hybrid DFT (HSE06) run on CrSiTe₃, 2D form finished: ionization potential = 5.4 eV
DFT (LDA) run on GeTe, 2D form finished: ionization potential = 4.6 eV
vdW-DF-cx run on CaZn₂Sb₂, film with its surfaces parallel to the (101̄1) planes, ≈14 Å thick, Zn → Cd substitution at the outermost Zn sites finished: ionization potential = 3.9 eV
rev-vdW-DF2 run on Sn₂SSe (Amm2), 2D form, 1L (remark: doubtful) finished: ionization potential = 4.5 eV
PBE+D3(BJ) run on AuCuIn₂O₄ (C2/m), (010) slab, 8.3 Å thin film finished: ionization potential = 4.5 eV
DFT (PBEsol) run on MgZnO₂ (R3̄m), (101̄0) slab, 3.5 Å thin film finished: ionization potential = 5.5 eV
DFT (LDA) run on CrPS₄ (C2/m), 2D form, 2-layer-thick film finished: ionization potential = 5.6 eV
DFT (LDA) run on NaBiF₄ (R3̄m), (112̄0) slab, 6.0 Å thin film finished: ionization potential = 6.3 eV